{"formula": "IrPd2Mo", "sg": "Cmcm, no. 63", "xc": "PET-OMAD-S (machine-learned potential)", "formation energy [eV per atom]": -0.09}
{"formula": "RuTaSi", "sg": "Cmcm, no. 63", "xc": "DFT (r2SCAN)", "density [g/cm³]": 11.65, "mean distance to the nearest neighbour [Å]": 2.464, "lattice constant a [Å]": 3.597, "lattice constant b [Å]": 9.246, "lattice constant c [Å]": 5.314, "mean distance from the Ru site to its 6 nearest neighbours [Å]": 2.486}
{"formula": "Sr6Te5Se", "sg": "C2/m", "xc": "hybrid DFT (HSE06)", "remark": "doubtful", "mean electron effective mass [electron masses]": 0.35}
{"formula": "Zn3Cd2O5", "sg": "Cm, no. 8", "case": "-1.2% axial strain in the [100] direction", "xc": "hybrid DFT (HSE06)", "lowest optical phonon at the zone centre (negative if imaginary) [cm⁻¹]": 61.29}
{"formula": "InScN2", "sg": "I41/amd, no. 141", "case": "under 7.5 GPa", "xc": "DFT-PBEsol", "calculated smallest direct gap [eV]": 1.989}
{"formula": "AgSF6", "sg": "Fm-3m, no. 225", "xc": "hybrid DFT (HSE06)", "lowest optical phonon at the zone centre (negative if imaginary) [cm⁻¹]": 28.26}
{"formula": "Ga3Al5O12", "sg": "P1, no. 1", "xc": "r2SCAN+D4", "mean electronic relative permittivity": 3.556, "long-wavelength refractive index (mean over directions)": 1.886}
{"formula": "ScAlN2", "sg": "P3m1", "case": "at 7.5 GPa", "xc": "hybrid DFT (HSE06)", "calculated band gap [eV]": 4.54}